Calculated properties

Task: estimate the r2SCAN+D3(BJ) result for alpha-uranium(VI) oxide(101̄0) in P3̄m1 (9.8 Å slab).
Answer: ionization potential 7.6 eV